Simulation summary

compound & symmetry & system & theory & result & observed \\
\hline
CaCu4Zn & F-43m, no. 216 & - & r²SCAN & ε_2 at 3 eV excluding the intraband (Drude) term 9.4; ε_2 at 5 eV excluding the intraband (Drude) term 3.8 & - \\
CsZnH3 & P21/c, no. 14 & - & r2SCAN shifted to the HSE06 gap & direct-transition absorption onset at α = 1 × 10⁴ cm⁻¹ 4.94 eV; calculated absorption edge offset above E_g 0.29 eV; direct-transition absorption onset at α = 10 × 10⁴ cm⁻¹ 5.22 eV; absorption coefficient at 589 nm from direct transitions 0.00 per μm; ideal solar cell efficiency η (thickness L = 0.5 μm, direct absorption) 0.0 % & - \\
C12H15N7O2 & P21/m, no. 11 & - & r2SCAN+rVV10 & average Bader volume per C atom 7.6 Å3; average Bader volume per H atom 5.6 Å3; average Bader volume per O atom 17.1 Å3; average Bader volume per N atom 14.0 Å3 & - \\
Ca2Bi4Sb & I4/mmm, no. 139 & Mössbauer signal from 121Sb nuclei & r2SCAN+rVV10 & isomeric shift of Sb referred to InSb -2.83 mm/s; Sb quadrupole coupling constant -6.25 mm/s; principal EFG component V_zz at the Sb site 14.3 ×10²¹ V/m²; asymmetry parameter of the electric field gradient at Sb 0.00 & - \\
LaMgAuGe2 & I-4m2, no. 119 & - & r²SCAN & formation energy -0.69 eV per atom & - \\
Li2CrV(PO4)2(OH)2 & P-1, no. 2 & - & HSE & largest sphere-integrated Cr moment magnitude 2.49 Bohr magnetons; largest sphere-integrated V moment magnitude 1.55 Bohr magnetons & - \\
Sr4SnBi & P4/mmm, no. 123 & - & r²SCAN & Sn 5s PDOS per atom integrated over occupied states 1.7; occupied Sn 5s band centre relative to E_F -7.18 eV; Sn 5p PDOS per atom integrated over occupied states 4.5; occupied Sn 5p band centre relative to E_F -1.65 eV; Bi 6s PDOS per atom integrated over occupied states 1.8; occupied Bi 6s band centre relative to E_F -11.17 eV & - \\
Au2GaSn & Pmmn, no. 59 & - & r²SCAN & ε_1 at 633 nm -25; imaginary part of the dielectric constant at a wavelength of 633 nm 28 & - \\
MgCdGeCl6 & P42nm, no. 102 & - & r2SCAN+rVV10 shifted to the HSE06 gap & static refractive index n(0) 1.96; optical permittivity ε_opt 3.85; refractive index n (λ = 589 nm) 2.02; static electronic birefringence 0.034; refractive-index anisotropy at 589 nm 0.031; Abbe number V_d 21 & - \\
CoNiPt2 & P4/mmm, no. 123 & - & r²SCAN & volume 13.3 Å³/atom & - \\
IrPtGa2 & P4/mmm, no. 123 & - & r²SCAN & (ρλ)_max (worst transport axis) 15.6 ×10⁻¹⁶ Ω m² & - \\
Ag4ZnIn7 & P-3m1, no. 164 & - & r²SCAN & ε_2 at 0.5 eV excluding the intraband (Drude) term 136; ε_2 at 0.75 eV excluding the intraband (Drude) term 69; ε_2 at 1 eV excluding the intraband (Drude) term 49; ε_2 at 1.25 eV excluding the intraband (Drude) term 38; ε_2 at 1.5 eV excluding the intraband (Drude) term 27; ε_2 at 2 eV excluding the intraband (Drude) term 20 & - \\
TiTa2Ir & Ama2, no. 40 & - & r²SCAN & ε_1 at 633 nm -0.12; imaginary part of the dielectric constant at a wavelength of 633 nm 40 & - \\
ScSe2 & P-1, no. 2 & - & r2SCAN+rVV10 & K/G 1.75; speed of sound (longitudinal) 3.62 km/s; sound velocity v_T (shear mode) 2.06 km/s; average sound velocity 2.29 km/s; T_D 233 K; minimum lattice thermal conductivity 0.50 W/(m·K) & - \\
PrAuAl & Pnma, no. 62 & - & r²SCAN & density of states at the Fermi level with spin-orbit coupling 0.75 per eV per atom & - \\
PdSiTe4 & C2/m, no. 12 & - & r2SCAN+rVV10 & volume-normalised absorption cross-section of a small spherical particle in water over 400–700 nm 17 μm²/μm³; volume-normalised absorption cross-section of a small spherical particle in water over 700–1350 nm 3.5 μm²/μm³ & - \\
strontium lanthanum gallate & Cmcm, no. 63 & - & r²SCAN & CBM effective mass 0.65 m_e & - \\
Au2Zn2Al & Cmc21, no. 36 & - & r²SCAN & formation energy -0.27 eV per atom & - \\
Sc4Ni2InSi4 & C2/m, no. 12 & - & r²SCAN & elastic modulus c11 240 GPa; elastic modulus c12 68.7 GPa; elastic modulus c13 42.4 GPa; elastic modulus c22 194 GPa; elastic modulus c23 91.0 GPa; elastic modulus c33 217 GPa & - \\
Sr2MgCu3Sn4 & P-4m2, no. 115 & - & r²SCAN & 4d-projected local density of states at the Fermi level per eV per strontium atom 0.30; 3d-projected local density of states at the Fermi level per eV per copper atom 0.13; 5s-projected local density of states at the Fermi level per eV per tin atom 0.051; 5p-projected local density of states at the Fermi level per eV per tin atom 0.55 & - \\
C14H26N2O10 & P1, no. 1 & - & r2SCAN+rVV10 & K_0 19 GPa & - \\
zirconium silicon selenide & P4/nmm, no. 129 & - & r²SCAN & rigidity modulus 56.5 GPa; elastic modulus (E) 135 GPa; Poisson coefficient 0.19; mass density 5.80 g/cm^3; B 46.0 GPa; universal anisotropic index 6.7 & density = 5.98 g/cm³ (tetragonal, X-ray density), bulk modulus = 80 GPa (tetragonal P4/nmm, 298 K, Birch-Murnaghan fit, B0' = 16, high-pressure synchrotron XRD) \\
KC4N3 & P-1 & - & r²SCAN & d_NN(C–N) 1.16 angstrom; nearest-neighbour C–C distance 1.40 angstrom; d_NN(K–N) 2.86 angstrom & - \\
C11H17Cl3O4 & P21, no. 4 & - & HSE & calculated lowest direct bandgap 5.81 eV; calculated E_g^SOC 5.72 eV & - \\